{"formula": "hexagonal La2O3", "sg": "P-3m1", "case": "F on O's site next to Hf on La's site, in its lowest form at each charge", "xc": "HSE06", "remark": "not checked against measurements", "transition level above valence band (+2/+1) [eV]": 4.69, "pressure coefficient of the transition level's height above the valence band (+2/+1) [meV/GPa]": 23, "pressure coefficient of the transition level's depth below the conduction band (+2/+1) [meV/GPa]": -18}
{"formula": "gas-phase ligand exchange between HfH3F and BH3 to form HfH4 and BH2F", "xc": "ωB97X-D3(BJ)", "reaction entropy at 298 K and 1 bar [J/(mol K)]": 0.0, "zero-point contribution to the reaction enthalpy [kJ/mol]": -1.5}
{"formula": "InP(110) (clean surface)", "case": "reaction InCl(g) → InCl* (adsorption of a growth species), 1.47 nm² supercell", "xc": "HSE06-D3(BJ)//r²SCAN+rVV10", "remark": "not checked against measurements", "adsorption energy (negative if bound) [eV]": -1.76}
{"formula": "the gas-phase protolysis MoO2Cl2 + CH3CH2OH → MoO2(CH3CH2O)Cl + HCl", "xc": "transition-state theory with Eckart tunneling on PBE0-D3(BJ)//ωB97X-D3(BJ)", "remark": "the same calculation in ωB97M-V missed its lab check on rates", "log10 of the rate constant in cm³ molecule⁻¹ s⁻¹ (100 °C, high-pressure limit)": -17.7, "log10 of the rate constant in cm³ molecule⁻¹ s⁻¹ (200 °C, high-pressure limit)": -17.2, "log10 of the rate constant in cm³ molecule⁻¹ s⁻¹ (300 °C, high-pressure limit)": -16.8, "log10 of the rate constant in cm³ molecule⁻¹ s⁻¹ (400 °C, high-pressure limit)": -16.5}
{"formula": "solid Hf(C5H15N2Si)3Cl (C5H15N2Si has SMILES CN(C)[N-][Si](C)(C)C)", "case": "hypothetical molecular crystal, P21/c, primitive cell containing 4 f.u., structure prototype: the Zr analog", "xc": "rev-vdW-DF2", "density [g/cm³]": 1.434, "lattice constant along the unique axis [Å]": 10.127}
{"formula": "β-Si3N4", "sg": "P63/m", "case": "defect pair of a Ge substitutional on Si and a P substitutional on Si (Ge_{Si}–P_{Si}), net spin moment: 0 μB for charge -1, 1 μB for charge -2, metastable defect configuration for charge -2", "xc": "HISS", "remark": "it has rearranged away from the named sites; one charge is never the lowest (negative U); from an extrapolated curve; such barriers missed their lab check, and real ones can be far lower", "Marcus capture barrier (electron capture at charge -1) [eV]": 0.18}
{"formula": "bare Cu(100)", "case": "reaction H2O → OH* + H* (dissociative adsorption), 1.01 nm² cell", "xc": "r²SCAN+rVV10", "zero-point correction to the activation barrier (from the adsorbed state) [eV]": -0.20, "zero-point correction to the transition-state energy (relative to the separated reactants) [eV]": -0.13, "zero-point correction to the adsorption energy before reaction [eV]": 0.06, "zero-point correction to the reaction energy (from the separated reactants to the product) [eV]": -0.11}
{"formula": "the reaction Ir(acac)(CO)2* → Ir(CO)2* + acac* on Ir(111) precovered with 3.7 NH per nm²", "case": "1.61 nm² cell, acac: acetylacetonate", "xc": "harmonic transition-state theory on r²SCAN+rVV10//rev-vdW-DF2", "remark": "the same calculation in rev-vdW-DF2 missed its lab check on clean surfaces' barriers; the layer has a lower arrangement that the search missed; the barrier may be far too high, as the path may not begin at the reactant's lowest pose; the layer rearranges into a higher form than its reference, and a lower one may exist; the search may have missed a lower arrangement of the layer; DFT didn't follow the whole path; may be too fast, as any rise to the separated fragments isn't counted", "log10 of the forward rate constant in s⁻¹ (200 °C)": -2.2, "log10 of the forward rate constant in s⁻¹ (300 °C)": 0.5, "log10 of the forward rate constant in s⁻¹ (400 °C)": 2.4, "log10 of the reaction probability per collision from the gas (300 °C, if the layer doesn't block it)": 0.0}
{"formula": "surface decomposition of Al(C2H5)F2* to Al(C2H5)F* + F* on the Al termination of Ni2Al3(10-11)", "xc": "rev-vdW-DF2", "Al-F distance in the transition state (breaking bond) [Å]": 3.31, "magnitude of the transition state's imaginary frequency (rigid slab) [cm-1]": 38, "net Bader charge on the adsorbate in the transition state [e]": -1.54, "zero-point correction to the forward barrier [eV]": -0.02}
{"formula": "amorphous indium gallium zinc oxide with an atomic ratio of In:Ga:Zn = 4:2:3", "case": "O atom (neighbours Ga at 1.86 Å (which has 4 O), In at 2.18 Å (6 O), In at 2.18 Å (6 O)), no defects, quench #5, broadening = 1 eV, energy calibrated to expt. ZnO peak", "xc": "r²SCAN with a full core hole", "remark": "such values missed their lab check; a learned potential made the glass", "onset of the O K-edge absorption (where the cross-section reaches 0.25 Mb) [eV]": 532.02, "centroid of the O K-edge absorption (over 528 to 548 eV) [eV]": 538.20, "peak energy of the O K-edge absorption (1st of 3 peaks) [eV]": 533.6, "peak energy of the O K-edge absorption (2nd of 3 peaks) [eV]": 536.7, "peak energy of the O K-edge absorption (3rd of 3 peaks) [eV]": 538.9}
{"formula": "Ru(C6H6)(chd) adsorbed on Al-terminated RuAl(100) precovered with 16.1 H per nm²", "case": "1.61 nm² cell, chd: 1,3-cyclohexadiene", "xc": "RPBE//rev-vdW-DF2", "remark": "the same calculation in rev-vdW-DF2 missed its lab check on clean surfaces", "adsorption energy (negative if bound) [eV]": -0.07}
{"formula": "4H-SiC", "case": "defect pair of a Mg substitutional on Si and a Ti substitutional on Si (Mg_{Si}–Ti_{Si}), 4H polytype, charge 0, spin 1, on the quasi-cubic site of Si and the quasi-cubic site of Si, about C1 symmetry, nucleus: Si with 4 C at 1.85 to 1.88 Å, 1.85 Å from the atom with the most spin", "xc": "r²SCAN on HSE06 geometries", "remark": "the ground state is unsure; the isotropic part lacks core polarization", "isotropic ²⁹Si hyperfine coupling a [MHz]": 13.6, "axial ²⁹Si hyperfine coupling b (A∥ = a + 2b) [MHz]": 0.43}